InBi (indium monobismuthide) [P4/nmm] by PBEsol + spin-orbit coupling → Drude plasma energy 1.8 eV, vF,rms 0.50 ×10⁶ m/s, N(EF) for both spins 0.15 per eV per atom, Eliashberg coupling constant λ 0.24, electron-phonon coupling parameter for transport 0.24, phonon energy at 50% of the integrated transport EPC strength λtr 5.3 meV
PdSe (palladium monoselenide) [P4_2/m] by r2SCAN + spin-orbit coupling (remark: The undoped crystal's own electrons and holes change the coefficient by 10 μV/K or more up to 10²⁰ per cm³ at 300 K, up to 10²¹ at 600 K and up to 10²¹ at 900 K, and the second set's often at heavier doping and lower temperature too. Those values, of which some even have their sign reversed, hang on the overlap, and on giving electrons and holes the same relaxation time. r2SCAN can close a real gap. HSE06 gives these bands a gap of 0.29 eV) → intrinsic electrical conductivity in the a direction divided by the relaxation time at 300 K 5.3 ×10¹⁸ per Ω m s, intrinsic electrical conductivity in the a direction divided by the relaxation time at 600 K 8.5 ×10¹⁸ per Ω m s, intrinsic electrical conductivity in the a direction divided by the relaxation time at 900 K 13 ×10¹⁸ per Ω m s, undoped electrical conductivity over relaxation time along the c axis at 300 K 5.6 ×10¹⁸ per Ω m s, undoped electrical conductivity over relaxation time along the c axis at 600 K 8.0 ×10¹⁸ per Ω m s, undoped electrical conductivity over relaxation time along the c axis at 900 K 11 ×10¹⁸ per Ω m s
Sr4SeS3 [C2/m], T = 600 K by r2SCAN+rVV10 → lattice thermal conductivity along the a axis 3.6 W m⁻¹ K⁻¹, b-axis lattice thermal conductivity 3.9 W m⁻¹ K⁻¹, lattice thermal conductivity κl in the c direction 3.2 W m⁻¹ K⁻¹
Sr3CaO4 [Cmmm] by r²SCAN → maximum polar-mode LO frequency ωLO 496 1/cm
WSeS [P-6m2] by r2SCAN + spin-orbit coupling (remark: The undoped crystal's own electrons and holes change the coefficient by 10 μV/K or more up to 10¹⁸ per cm³ at 600 K and up to 10¹⁹ at 900 K, and the second set's often at heavier doping and lower temperature too. Those values hang on the gap, and on giving electrons and holes the same relaxation time. r2SCAN usually makes a gap too narrow. HSE06 gives these bands a gap of 0.98 eV) → intrinsic carrier concentration at 600 K 7.9e+16 per cm³, intrinsic carrier concentration at 900 K 1.5e+18 per cm³
PdTe2O5 [C2/c], T = 300 K by r2SCAN+rVV10 → lattice thermal conductivity along the a axis 2.8 W m⁻¹ K⁻¹, b-axis lattice thermal conductivity 2.6 W m⁻¹ K⁻¹, lattice thermal conductivity κl in the c direction 3.1 W m⁻¹ K⁻¹
CaGa2Te4 [Cccm], at 300 K by r2SCAN+rVV10 → phononic part of the thermal conductivity 1.5 W m⁻¹ K⁻¹, κL (isotopically pure) 1.5 W m⁻¹ K⁻¹, lattice contribution to the thermal conductivity with 100 nm grains 1.1 W m⁻¹ K⁻¹, phonon thermal diffusivity 1.1 mm²/s, isochoric volumetric heat capacity 1.29 MJ/(m³ K), Cv-weighted anharmonic phonon linewidth as % of frequency 2.5
Sn3GeO5 [P21] by r2SCAN + spin-orbit coupling → intrinsic thermopower at 900 K with a scattering rate proportional to the density of states 319 μV/K